At the r2SCAN level, ordered K0.25Rb0.75MgBi [I4mm] shows an enthalpy of formation of -0.62 eV atom⁻¹.
At the mBEEF level, CaScPt2Al [I-4m2] shows an enthalpy of formation of -1.12 eV atom⁻¹.
According to PBEsol, ordered Sn0.5Ge0.5AsSe [Pnna] (remark: doubtful: it includes the strain energy of another functional's geometry) has an enthalpy of formation of -0.15 eV atom⁻¹.
At the SCAN+rVV10 level, Cd2MnS3 [P6_3mc] (remark: not the ground state; doubtful: it includes the strain energy of another functional's geometry) shows an enthalpy of formation of -0.86 eV atom⁻¹.
At the LDA level, Al3PAs2 [Cmc2_1] (remark: doubtful: it includes the strain energy of another functional's geometry) shows an enthalpy of formation of -0.50 eV atom⁻¹.
At the PBEsol level, TaNbCuNi [P4mm] shows an enthalpy of formation of -0.04 eV atom⁻¹.
At the HSE06 level, Ag3TaS2Te2 [C2] shows an enthalpy of formation of -0.37 eV atom⁻¹.
At the rev-vdW-DF2 level, Sr2Pt2Sn [Immm] shows an enthalpy of formation of -0.79 eV atom⁻¹.
According to MACE-MPA-0 (machine-learned potential), Pd3Pt5B4 [Cm] (remark: doubtful: it relaxed to a cell whose proportions differ from the given one's by over 8%) has an enthalpy of formation of -0.28 eV atom⁻¹.
According to LDA, ordered K0.4Li0.6I [C2/m] has an enthalpy of formation of -1.72 eV atom⁻¹.
According to LDA, Y3PtAl3Si2 [P-62m] has an enthalpy of formation of -0.97 eV atom⁻¹.
According to LDA, RbCdYBr6 [P312] (remark: doubtful: it includes the strain energy of another functional's geometry) has an enthalpy of formation of -1.77 eV atom⁻¹.